Compound, Space group, System, Method, Result
rhombohedral germanium telluride, -, "neutral interstitial O (O(i)), supercell of 32 atoms", PBE, max. displacement of host atoms 0.492 Å
CN5Ta4W2, "Pm, monoclinic", -, revTPSS, DOS within ~0.4 eV of EF 0.329 states/eV per atom